Calculated properties

BaAu2 (P6/mmm, No. 191), (20-21) facet by r²SCAN+rVV10 → surface energy per unit area 0.84 J/m²
Mg7Cd3Se2S8 (P3m1, No. 156), (21-30) facet by DFT-r2SCAN → surface energy per unit area 0.54 J/m²
YOF (P4/n, No. 85), (121) facet by DFT-r2SCAN → surface energy per unit area 0.85 J/m²
Zr4BeB7 (P-6m2, No. 187), (10-13) facet by DFT-r2SCAN → surface energy per unit area 3.10 J/m²
Ta3Zn3N (Fd-3m, No. 227), (110) facet by DFT-r2SCAN → surface energy per unit area 2.44 J/m²
Tm3S4 (Cmmm), (100) surface by r²SCAN+rVV10 → surface energy per unit area 0.84 J/m²
NaPbAt3 (Imm2, No. 44), (011) facet by r²SCAN+rVV10 → surface energy per unit area 0.19 J/m²
Cr3Al2Ge4 (C2, No. 5), (13-1) facet by DFT-r2SCAN → surface energy per unit area 1.11 J/m²